{"compound": "α-cristobalite SiO2(101) surface with 4.9 single silanol groups per nm²", "system": "band of the O-H stretch of hydrogen-bonded OH bonded to Si (one mode per cell) at the reacting site before the step O-HfCl3* + tBuOH → O-HfCl2(OtBu)* + HCl (earlier: HfCl4 binds at O-H and loses Cl as HCl), cell area 1.6 nm²", "method": "DFT-PBEsol", "remark": "not checked against measurements", "absolute IR intensity A per cell (E-field perpendicular to the surface) [km/mol]": 140}